Formula; Space group; Functional; C33 [GPa]; C44 [GPa]; νH; Longitudinal sound speed in the polycrystalline material [km s⁻¹]; Polycrystalline transverse sound velocity [km s⁻¹]; Elastic-constant Debye temperature TD [K]; experiment
Pb3SSe2; P-3m1, #164; r²SCAN; 78.70; 45.31; 0.263; 3.454; 1.960; 212.4; -
MoB2; P63/mmc; PBEsol; 704.2; 234.5; 0.204; 9.315; 5.683; 897.9; MoB2 (phase not stated): Debye temperature = 534 K (calorimetric, low-temperature heat capacity)